Computed values

Crystal, Space group, Theory, Density-of-states mass of conduction electrons [m_e], CB effective density of states at 300 K [cm^-3], Spacing of the two lowest conduction bands in the spin channel of the CBM [eV], Separation between the spin-up and spin-down conduction band minima [eV], m_h* [m_e], Density of states effective mass of holes [m_e]
KPb2NpBr8, P2/m, r²SCAN+rVV10, 8.0, 5.7e+20, 0.07, 0.21, 12, 8.9